Within DD-PBE0, fluorine incorporated in place of oxygen in an amorphous In-Ga-O network (In-to-Ga ratio of 1 to 5) (averaged over sites) (remark: a learned potential made the glass; not checked against measurements; some of its traps are shallow in r2SCAN, and may ionise in a larger cell) is found to have a (1-/1+) charge transition level below the CBM of 0.02 eV.